First-principles data

Formula & Case & Theory & Remark & Result \\
\hline
clean Si(001)-2×1 & reaction SiH2Cl2(g) → SiHCl2* + H* (dissociative adsorption) at facing atoms of two dimer rows (bare Si and bare Si), 2.36 nm² cell & r²SCAN+rVV10 & this method missed its lab check on barriers; a state with two lone dangling bonds may have a lower, spin-polarized form & activation barrier (from the adsorbed state) 0.07 eV; transition-state energy (relative to the separated reactants) -0.33 eV; reverse barrier 1.86 eV; overall barrier (largest rise from any state to a later one) 0.07 eV \\
hydroxylated α-cristobalite SiO2(101) surface with a single-silanol density of 4.9 OH/nm² & etch step (*O)3Si(OH) + HF(g) → (*O)3SiF + H2O(g) (HF replacing OH, with a neighbouring group of the surface as the proton's relay), cell area 1.63 nm² & ωB97M-V//r²SCAN+rVV10 with a CCSD(T) cluster correction & r2SCAN+rVV10 missed its lab check on barriers & activation barrier (from the adsorbed state) 1.92 eV; transition-state energy (relative to the separated reactants) 1.31 eV; reverse barrier (from the adsorbed products) 1.80 eV \\